CrBr<sub>2</sub>·2H<sub>2</sub>O (#12) by r²SCAN+U+rVV10 => magnetic moment on the chromium atom 3.12 μB
Cu2MnTeO6 (R3) by r²SCAN+U => magnetic moment on the manganese atom 4.15 μB
CrFe4Pt (F-43m) by r²SCAN => magnetic moment on the chromium atom -3.45 μB, magnetic moment on the iron atom 2.73 μB, magnetic moment on the platinum atom 0.34 μB
Cr<sub>2</sub>InNa<sub>3</sub>O<sub>6</sub> (#12) by r²SCAN+U => magnetic moment on the chromium atom 2.50 μB
BaF<sub>4</sub>OV (#43) by r²SCAN+U => magnetic moment on the vanadium atom 0.73 μB, magnetic moment on the oxygen atom -0.11 μB
LaO<sub>4</sub>SrTi (#39) by r²SCAN+U => magnetic moment on the titanium atom 0.65 μB
Fe<sub>6</sub>GaTi (#123) by r²SCAN => magnetic moment on the titanium atom -0.94 μB, magnetic moment on the gallium atom -0.14 μB
orthorhombic zinc manganese indium sulfide (ZnMnInS4) (Imma, No. 74) by r²SCAN => magnetic moment on the manganese atom 3.81 μB